{"formula": "GaHfPdRu", "sg": "I-4m2", "xc": "LDA", "E_form [eV per atom]": -0.70}
{"formula": "Ga2La6NO", "sg": "Fm-3m", "xc": "PBEsol", "K_0 [GPa]": 74}
{"formula": "clausthalite (lead selenide)", "xc": "PBEsol", "highest phonon frequency at q = 0 for the cell used in the calculation [1/cm]": 148.0}
{"formula": "La2PtSi2Zn", "sg": "P-6m2", "xc": "AM05", "density of states within about 0.2 eV of the Fermi energy [states/eV per atom]": 0.791}
{"formula": "AlC2Hf2InSc4", "sg": "I4/mmm", "xc": "PET-OMat-S (machine-learned potential)", "K_0 [GPa]": 113}
{"formula": "GaPdRhTi", "sg": "I-4m2", "xc": "r²SCAN", "remark": "doubtful", "basal-plane ρ_e-ph at 300 K [μΩ-cm]": 61.10, "ρ_ph(300 K) along c [μΩ-cm]": 24.84, "electron-phonon coupling strength λ": 0.160, "electronic mean free path ℓ at 300 K [nm]": 11.32}
{"formula": "TiVGe2Si2", "sg": "C2", "xc": "r²SCAN", "mean distance d_avg of the 14 nearest atoms from the V site [Å]": 2.834}
{"formula": "La2O6SrZr", "sg": "R3", "xc": "SevenNet-l3i5 (machine-learned potential)", "E_form [eV per atom]": -3.30}
{"formula": "Al4B2N4AsP", "sg": "Cm", "xc": "HSE06", "calculated direct band gap [eV]": 1.918}
{"formula": "RhSi2Y2", "sg": "P4/mbm", "xc": "PET-OMAD-S (machine-learned potential)", "remark": "doubtful: the cell is unstable against strain in DFT", "C11 [GPa]": 53.86, "C12 [GPa]": 206.6, "C13 [GPa]": 73.34, "C33 [GPa]": 187.0, "C44 [GPa]": 82.94}
{"formula": "MgCdTe2", "sg": "Amm2", "xc": "r2SCAN0", "calculated E_g [eV]": 3.16}
{"formula": "Ca2MgSe3", "sg": "Immm", "xc": "AM05", "average volume per atom [Å³/atom]": 23.9}
{"formula": "AsIn4N2P", "sg": "Pm", "case": "+4.5% shear strain between [010] and [001]", "xc": "HSE06", "remark": "without LO-TO splitting", "top zone-centre optical mode [1/cm]": 508}
{"formula": "A15 AlV3", "xc": "mBEEF", "density of states within about 0.2 eV of the Fermi energy [states/eV per atom]": 1.127, "spin polarization P close to the Fermi level [%]": -30.18, "largest atomic spin magnetic moment [Bohr magnetons]": 0.523}
{"formula": "S2SeSn2Te", "sg": "Pm", "xc": "LDA", "calculated E_g [eV]": 0.00}
{"formula": "HK3S", "sg": "Pm-3m", "xc": "r²SCAN", "directional harmonic mean hole mass ⟨1/m_h*⟩⁻¹ [m0]": 1.349, "modulus of rigidity (Hill average) [GPa]": 14.25, "Hill-averaged Young's modulus [GPa]": 34.45, "C11 [GPa]": 49.48, "C12 [GPa]": 4.80}
{"formula": "α-quartz silica", "sg": "P3221", "case": "+2% biaxial strain in the (0001) plane", "xc": "PBEsol", "frequency of the lowest Γ-point optical mode (negative values denote imaginary frequencies) [1/cm]": 108.1, "mean κ_lat (T = 300 K) [W/m·K]": 3.538, "300 K lattice thermal conductivity (LTC) transverse to the c axis [W/m·K]": 3.040, "phonon thermal conductivity along the c-axis at 300 K [W/m·K]": 4.536, "orientation-averaged phonon thermal conductivity at 300 K for isotopically pure material [W/m·K]": 3.545, "expt.": "unstrained SiO2 (low quartz, P3121): thermal conductivity = 10.4 W/(m K) (single crystal, along c, 298 K); unstrained SiO2 (quartz, P3121): thermal conductivity = 7.5 W/(m K) (298 K); unstrained SiO2 (α-quartz, P3121): thermal conductivity = 6.8 W/(m K) (single crystal, in the basal plane, 273 K)"}
{"formula": "ilmenite-type calcium stannate", "xc": "r²SCAN", "remark": "doubtful: two programs disagree under PBEsol", "Δn (n_e − n_o)": -0.085}
{"formula": "AgInSn", "sg": "I4mm", "xc": "HSE06", "average volume per atom [Å³/atom]": 23.2}
{"formula": "Al2As2InN", "sg": "Cm", "xc": "PBEsol", "remark": "without LO-TO splitting", "top zone-centre optical mode [1/cm]": 629}
{"formula": "Al2CaMg2Se6", "sg": "P1", "xc": "PET-OMat-S (machine-learned potential)", "modulus of rigidity (Hill average) [GPa]": 12.68, "Hill-averaged Young's modulus [GPa]": 33.40, "highest phonon frequency at q = 0 for the cell used in the calculation [1/cm]": 364.2, "Hill-averaged Poisson ratio": 0.317, "longitudinal wave speed c_L in a polycrystal [km s⁻¹]": 3.825, "aggregate shear-wave velocity V_S [km s⁻¹]": 1.981}
{"formula": "Li6OTe2", "sg": "P-3m1", "xc": "PBEsol", "remark": "without LO-TO splitting", "top zone-centre optical mode [1/cm]": 523}
{"formula": "AlAs4BIn2", "sg": "Amm2", "case": "+2.25% biaxial strain in the (001) plane", "xc": "r²SCAN", "strain energy per atom [meV/atom]": 7.494, "⟨σ_∥⟩ (tension positive) [GPa]": 2.254}
{"formula": "Cu2MnPt", "sg": "I4/mmm", "xc": "HISS", "calculated E_g [eV]": 0.00}